DFT results

Crystal	Space group	System	Method	E_vac − E_CBM [eV]
Ag2HgSiSe4	I-42m	(100) surface, 8.8 Å film	hybrid DFT (HSE06)	5.15